According to HSE06, Mo2CoB2 (space group Immm, orthorhombic) has a calculated bandgap of 0.0 eV.